Calculated properties

## Ti$_{2}$Mg in I4/mmm
SCAN results
heat of formation: 0.02 eV/atom

## HfSn$_{2}$PtS$_{8}$ in C2/m
HSE06 results
heat of formation: -0.72 eV/atom

## Mg2YCo2 in I4/mmm
AM05 results
heat of formation: 0.11 eV/atom

## ZrMgSi in P-6m2
PBEsol results
heat of formation: -0.27 eV/atom

## Ga4TeSe3 in Pm
rVV10 results
heat of formation: -0.49 eV/atom

## Nb$_{2}$CrMn in Fm-3m
MACE-MPA-0 (machine-learned potential) results
heat of formation: -0.06 eV/atom

## Cu$_{3}$Sc$_{2}$AlO$_{6}$ in C2/m
LDA results
heat of formation: -2.53 eV/atom

## Y$_{2}$ScInO in P4/mmm
r2SCAN+rVV10 results
heat of formation: -1.64 eV/atom

## Al$_{2}$Ir in C2/m
HSE06 results
remark: doubtful: it includes the strain energy of another functional's geometry
heat of formation: -0.67 eV/atom

## KRhTe$_{2}$ in R-3m
TM results
heat of formation: -0.65 eV/atom

## Ca$_{2}$PtH$_{4}$ in I4/mmm
BEEF-vdW results
heat of formation: -0.60 eV/atom

## RuPtAl$_{2}$ in Pmmm
LDA results
heat of formation: -0.91 eV/atom